Simulation summary

DFT-LDA predicts that Al3InP3Sb [#25] ((001) in-plane biaxial strain of +3%, no out-of-plane cell relaxation) has a lowest zone-center optical phonon frequency (negative if imaginary) of 64.83 cm^-1.